Simulation summary

Calculations on an O atom (neighbours Zn at 1.88 Å (which has 4 O), Zn at 1.93 Å (4 O), Zn at 2.11 Å (4 O), In at 2.13 Å (3 O); 2.5 Å from the defect) at an O vacancy (charge 0; the missing O was bonded to 2 In and 2 Zn; nearest metals In at 1.9 Å, In at 1.9 Å, Zn at 2.2 Å, Zn at 2.3 Å and Ga at 3.4 Å) in amorphous InGaZnO4 cooled from the melt at 3 K/ps with HSE06 on r²SCAN geometries (remark: such values missed their lab check; a learned potential made the glass; the sign means little, as η is near 1) yield a ¹⁷O quadrupole coupling constant (C_Q) of 3.48 MHz and a η (EFG) of 0.98.